We ran r2SCAN meta-GGA on PtBe2 (Cmcm) and found that its net spin moment is 0.00 Bohr magnetons per atom.

We ran r2SCAN+rVV10 on IrSeI (C2/m) and found that its net spin moment is 0.00 Bohr magnetons per atom.

We ran GGA-PBE on C2 Ta2 V1 (R-3m) and found that its net spin moment is 0.00 Bohr magnetons per atom.

When EuRu2Si2 (I4/mmm) is calculated with r2SCAN meta-GGA, the net spin moment is 1.40 Bohr magnetons per atom.

We ran r2SCAN meta-GGA on Ir2 La3 (R-3) and found that its net spin moment is 0.00 Bohr magnetons per atom.

We ran r2SCAN meta-GGA on ZrNbSb (I4/mmm) and found that its net spin moment is 0.00 Bohr magnetons per atom.

We ran r2SCAN+D4 on C5H2NCl5 (P1) and found that its net spin moment is 0.00 Bohr magnetons per atom.

When NaIrSbO6 (P2/c) is calculated with r2SCAN meta-GGA, the net spin moment is 0.00 Bohr magnetons per atom.

When Be1 Pt2 Sc1 (P4/mmm) is calculated with r2SCAN meta-GGA, the net spin moment is 0.00 Bohr magnetons per atom.

When Cd1 La2 Te4 (Fd-3m) is calculated with r2SCAN+rVV10, the net spin moment is 0.00 Bohr magnetons per atom.

When ScMn2Si2 (I4/mmm) is calculated with r2SCAN meta-GGA, the net spin moment is 0.00 Bohr magnetons per atom.

When sodium tetraiodoindate (NaInI4) (I-4) is calculated with GGA-PBE, the net spin moment is 0.00 Bohr magnetons per atom.

When Cu2 Se3 Th1 (Cmc21) is calculated with r2SCAN+rVV10, the net spin moment is 0.00 Bohr magnetons per atom.

When caesium iodide (CsI) (Imma) is calculated with GGA-PBE, the net spin moment is 0.00 Bohr magnetons per atom.

When Au1 S2 W1 (P63/mmc) is calculated with GGA-PBE, the net spin moment is 0.00 Bohr magnetons per atom.

When silver(I) permanganate (AgMnO4) (Imma) is calculated with r2SCAN meta-GGA, the net spin moment is 0.00 Bohr magnetons per atom.